Within r²SCAN, a (101̄0)-oriented hexagonal ReB₂ surface (10.1 Å thick film) (remark: doubtful: it includes the strain energy of another functional's geometry) is found to have a surface energy of 3.35 J/m2. Within GGA-PBE, a (010)-oriented TiNbAl₆ surface in C2/m (7.7 Å thick film) is found to have a surface energy of 1.90 J/m2. Within PET-OMAD-S (machine-learned potential), a (112̄0)-oriented CaZrBi₂ surface in R3̄m (8.6 Å thick film) is found to have a surface energy of 0.73 J/m2. The (100) surface of MgCd4S4Te in I-4m2 (8.6 Å film) was studied in LAK (remark: doubtful: it includes the strain energy of another functional's geometry), where its surface energy equals 0.45 J/m2. Within LDA, a (112̄0)-oriented In₂CO surface in P6̄m2 (5.8 Å thick film) (remark: doubtful: it includes the strain energy of another functional's geometry) is found to have a surface energy of 1.04 J/m2. Within WC, the (110) surface of PtAgCu2 in Pmm2 (8.8 Å film) (remark: doubtful: it includes the strain energy of another functional's geometry) is found to have a surface energy of 1.62 J/m2. Within PET-OMAD-S (machine-learned potential), the (10-10) surface of PtSeTe in P-3m1 (13.6 Å film) is found to have a surface energy of 0.72 J/m2. a (112̄0)-oriented Ta₂C surface in R3̄m (7.7 Å thick film) was studied in r2SCAN+SOC (remark: doubtful: it includes the strain energy of another functional's geometry), where its surface energy equals 3.60 J/m2. Within GGA-PBEsol, a (010)-oriented Sb₄Se₃Te₃ surface in C2/m (4.2 Å thick film) is found to have a surface energy of 0.23 J/m2. Within GGA-PBEsol, a (100)-oriented BiCuSeO surface in P4/nmm (7.9 Å thick film) (remark: doubtful: it includes the strain energy of another functional's geometry) is found to have a surface energy of 0.48 J/m2. a (111)-oriented Au surface (4.7 Å thick film) was studied in WC (remark: doubtful: it includes the strain energy of another functional's geometry), where its surface energy equals 0.96 J/m2. In experiments on Au (Fm-3m), the mean surface energy is 1.4 J/m² (solid-vapor). Within LDA, a (112̄0)-oriented Sn₂AsI surface in R3̄m (4.2 Å thick film) is found to have a surface energy of 0.37 J/m2. Within GGA-PBEsol, the (11-20) surface of YAlO3 in R-3c (7.9 Å film) is found to have a surface energy of 1.44 J/m2. Within GGA-PBE, a (100)-oriented GaAl₃ surface in P2₁/m (6.6 Å thick film) is found to have a surface energy of 0.62 J/m2. Within LDA, a (112̄0)-oriented Ge₃C surface in P3m1 (3.6 Å thick film) is found to have a surface energy of 0.57 J/m2. Within GGA-PBEsol, a (010)-oriented Au₃In₂Sb surface in C2/m (10.5 Å thick film) is found to have a surface energy of 0.38 J/m2. a (112̄0)-oriented TaRu surface in R3̄m (8.7 Å thick film) was studied in LDA (remark: doubtful: it includes the strain energy of another functional's geometry), where its surface energy equals 2.63 J/m2. a (010)-oriented TiO₂ surface in Pnma (7.5 Å thick film) was studied in RPBE (remark: doubtful: it includes the strain energy of another functional's geometry), where its surface energy equals 0.23 J/m2. Measurements on TiO2 (rutile, P42/mnm) find a mean surface energy of 2.2 J/m² (anhydrous surface). Within GGA-PBE, a (112̄0)-oriented GeSiCSn surface in R3m (5.7 Å thick film) is found to have a surface energy of 1.08 J/m2. a (010)-oriented LiCaN surface in Pnma (5.4 Å thick film) was studied in r²SCAN, where its surface energy equals 1.18 J/m2. Within LDA, a (101̄0)-oriented PdNi surface in R3̄m (5.3 Å thick film) is found to have a surface energy of 2.29 J/m2. Within SevenNet-l3i5 (machine-learned potential), a (100)-oriented Ni₆SiSe₂ surface in I4mm (3.5 Å thick film) is found to have a surface energy of 1.10 J/m2. Within PET-OMAD-S (machine-learned potential), a (010)-oriented Al₆As₃SbP₂ surface in Cm (12.1 Å thick film) is found to have a surface energy of 0.89 J/m2. a (110)-oriented half-Heusler TiNiSi surface (3.9 Å thick film) was studied in GGA-PBE, where its surface energy equals 2.20 J/m2. The (100) surface of MgSiO3 in C2/m (12.6 Å film) was studied in PBE+D3(BJ) (remark: doubtful: it includes the strain energy of another functional's geometry), where its surface energy equals 0.48 J/m2. a (001)-oriented Ni₃Ga₂Sb₂ surface in C2/m (15.4 Å thick film) was studied in GGA-PBE, where its surface energy equals 0.56 J/m2. a (100)-oriented YSc₂Al₂N₅ surface in C2/m (18.4 Å thick film) was studied in PET-MAD-S 1.6+D3(BJ) (machine-learned potential), where its surface energy equals 3.47 J/m2. Within GGA-PBE, a (001)-oriented rutile WO₂ surface in P4₂/mnm (5.4 Å thick film) is found to have a surface energy of 1.24 J/m2. The (001) face of low cristobalite (SiO₂) (10.6 Å thick film) was studied in LDA, where its surface energy equals 2.35 J/m2. Experimentally, SiO2 (amorphous) has a mean surface energy of 0.259 J/m² (296 K, heat of solution). The (110) surface of TiRuAgAl in F-43m (8.9 Å film) was studied in PET-OMAD-S (machine-learned potential), where its surface energy equals 1.62 J/m2. Within GGA-PBEsol, a (110)-oriented Cs₂Ga₂Br₃Cl₃ surface in Fmm2 (7.5 Å thick film) is found to have a surface energy of 0.08 J/m2. Within MEAM (force field), a (100)-oriented CoNi₆ surface in C2/m (14.9 Å thick film) is found to have a surface energy of 1.89 J/m2.